First-principles data

At the DFT (r2SCAN) level, substitutional Si at the Al site of the Σ5 (210)[001] symmetric tilt grain boundary in CsCl-type RuAl (solute concentration at the boundary of 1 atom/1.19 nm²) (remark: not checked against measurements) shows an E_seg at the most stable segregation site, relative to a substitutional site in bulk RuAl (negative if bound) of -0.39 eV.